Computed values

At the ωB97M-V//r²SCAN+rVV10 level, the reaction NH2* + BuNH2 → C4H10N* + NH3 (BuNH2 = butylamine) on amorphous Si3N4 with 4.3 NH2 and 4.3 NH per nm² (1.16 nm² cell) (remark: not checked against measurements; its edge-sharing tetrahedra may be unusually reactive; one patch of a glass that a learned potential made; the slab has a lower form) shows a reaction energy (from the separated reactants to the adsorbed products) of -0.75 eV, a reaction energy (from the separated reactants to the separated products) of -0.27 eV and a desorption energy of the gaseous product of 0.47 eV.